DFT results

- Y2IrAuC [P4/mmm]: HSE06 hybrid DFT bulk modulus 130 GPa
- strontium carbonate (SrCO₃) [P2₁/m, no. 11]: r²SCAN-L mean electron effective mass 1.39 electron masses
- Bi₂Ti₆P [P-62m, no. 189]: DFT (PBEsol) density of states within about 0.2 eV of the Fermi level 0.925 states/eV per atom, shear modulus (Hill average) 48.27 GPa, Young's modulus (Hill average) 127.5 GPa, elastic constant C11 179.2 GPa, elastic constant C12 90.03 GPa, elastic constant C13 95.92 GPa
- calcium molybdate (CaMoO₄) [C2/m, no. 12], bismuth incorporated on the calcium sublattice (BiCa) (site 1 of 2), sublattice concentration 1/4: vdW-DF-cx net spin moment of the cell 1 μB, largest spin moment on one atom 0.553 μB
- SrCa2Al [P4/mmm], neutral Sr-on-Ca antisite, 32-atom cell, from the pure elements: PET-OMAD-S (machine-learned potential) formation energy 0.08 eV
- Cd₂UO₅ [C2/c, no. 15], nitrogen incorporated on the oxygen sublattice (NO) (site 2 of 3), sublattice concentration 1/20: DFT (PBEsol) net spin moment of the cell 1 μB, largest spin moment on one atom 0.545 μB
- PdTi₅ [Cmmm, no. 65]: r2SCAN meta-GGA density of states within about 0.4 eV of the Fermi level 1.332 states/eV per atom
- Ru₃Ti₅ [P4/mmm, no. 123]: PET-MAD-S 1.6 (machine-learned potential) shear modulus (Hill average) 78.95 GPa, Young's modulus (Hill average) 198.9 GPa, elastic constant C11 287.4 GPa, elastic constant C12 57.08 GPa, elastic constant C13 78.58 GPa, elastic constant C33 238.0 GPa
- potassium orthostannate (K₄SnO₄) [P-1, no. 2], strontium incorporated on the potassium sublattice (SrK) (site 4 of 4), sublattice concentration 1/16: r2SCAN meta-GGA lattice constant a 6.589 Å, lattice constant b 6.502 Å, lattice constant c 9.730 Å, mean distance from the doped site to its 5 nearest neighbours 2.515 Å, change in volume per atom -0.057 %
- Pt₂GeSn [Pmmn, no. 59], (100) surface, d_slab = 7.9 Å: DFT-LDA (remark: doubtful: it includes the strain energy of another functional's geometry) surface energy 1.34 J/m²
- Sc₄CN [C2/m, no. 12], (010) surface, d_slab = 9.7 Å: TM density of states within about 0.2 eV of the Fermi level 0.836 states/eV per atom
- Al₇P₂As₃Sb₂ [R3m, no. 160], neutral arsenic monovacancy (VAs) (site 3 of 3), calculated in a cell of 56 atoms: r2SCAN meta-GGA (remark: doubtful: the moment doesn't fit the electron count, so bands are partly filled on this k-mesh) calculated gap between filled and empty levels 0.000 eV